{"formula": "AbA-BcB-AbA-stacked 3-layer WS2", "case": "sites lettered from the bottom, anions in capitals, doped by two symmetric gates, carriers at 300 K, atoms held fixed, steps are vacuum above minus below, each extrapolated to the plane midway between the outermost atoms", "xc": "LDA", "remark": "the same calculation in r2SCAN+rVV10 missed its lab check", "potential step at a p-type carrier density of 3×10¹³ cm⁻² [mV]": 0.0, "potential step at a p-type carrier density of 1×10¹³ cm⁻² [mV]": 0.0, "potential step at a p-type carrier density of 0.3×10¹³ cm⁻² [mV]": 0.0, "potential step ΔV at zero doping [mV]": 0.0, "potential step ΔV at 0.3×10¹³ cm⁻² electron doping [mV]": 0.0, "potential step ΔV at 1×10¹³ cm⁻² electron doping [mV]": 0.0}
{"formula": "4-layer stack of InSe in AbbA BccB AbbA BccB stacking", "case": "sites lettered from the bottom, anions in capitals, doped by two symmetric gates, carriers at 300 K, atoms held fixed, steps are vacuum above minus below, each extrapolated to the plane midway between the outermost atoms", "xc": "rev-vdW-DF2", "remark": "the same calculation in r2SCAN+rVV10 missed its lab check", "potential step at a p-type carrier density of 3×10¹³ cm⁻² [mV]": -6.9, "potential step at a p-type carrier density of 1×10¹³ cm⁻² [mV]": -7.6, "potential step at a p-type carrier density of 0.3×10¹³ cm⁻² [mV]": -8.2, "potential step ΔV at zero doping [mV]": -8.5, "potential step ΔV at 0.3×10¹³ cm⁻² electron doping [mV]": -8.3, "potential step ΔV at 1×10¹³ cm⁻² electron doping [mV]": -8.0}
{"formula": "0°-aligned MoS2/MoS2 bilayer (bottom layer AbA, top layer BcB)", "case": "sites lettered from the bottom, anions in capitals, doped by two symmetric gates, carriers at 300 K, atoms held fixed, steps are vacuum above minus below, each extrapolated to the plane midway between the outermost atoms", "xc": "rev-vdW-DF2", "remark": "the same calculation in r2SCAN+rVV10 missed its lab check", "potential step at a p-type carrier density of 3×10¹³ cm⁻² [mV]": -47.2, "potential step at a p-type carrier density of 1×10¹³ cm⁻² [mV]": -57.1, "potential step at a p-type carrier density of 0.3×10¹³ cm⁻² [mV]": -61.0, "potential step ΔV at zero doping [mV]": -62.9, "potential step ΔV at 0.3×10¹³ cm⁻² electron doping [mV]": -55.6, "potential step ΔV at 1×10¹³ cm⁻² electron doping [mV]": -42.9}
{"formula": "4-layer stack of H-MoTe2 in AbA BcB CaC AbA stacking", "case": "sites lettered from the bottom, anions in capitals, doped by two symmetric gates, carriers at 300 K, atoms held fixed, steps are vacuum above minus below, each extrapolated to the plane midway between the outermost atoms", "xc": "rev-vdW-DF2 with spin-orbit coupling", "remark": "the same calculation in r2SCAN+rVV10 missed its lab check", "potential step at a p-type carrier density of 3×10¹³ cm⁻² [mV]": -24.1, "potential step at a p-type carrier density of 1×10¹³ cm⁻² [mV]": -70.7, "potential step at a p-type carrier density of 0.3×10¹³ cm⁻² [mV]": -135.6, "potential step ΔV at zero doping [mV]": -178.5, "potential step ΔV at 0.3×10¹³ cm⁻² electron doping [mV]": -158.9, "potential step ΔV at 1×10¹³ cm⁻² electron doping [mV]": -119.6}